Computed values

[HSE06 on r2SCAN geometries] a-InGaZnO4 at a low density of 4.75 g/cm³, H atom (of a hydroxyl; nearest O at 0.973 and 2.42 Å; its O has Zn at 2.21 Å (which has 4 O), In at 2.26 Å (6 O), In at 2.43 Å (6 O)) at interstitial H (charge +1; as a hydroxyl; nearest metals Zn at 2.6 Å, In at 2.6 Å, In at 2.7 Å, Ga at 3.3 Å and Ga at 3.6 Å) (remark: such values missed their lab check, which had only other elements; a learned potential made the glass; includes a lasting rearrangement of the glass): C_Q (e²qQ/h) of ²H = 0.285 MHz, asymmetry parameter η of the electric field gradient tensor = 0.02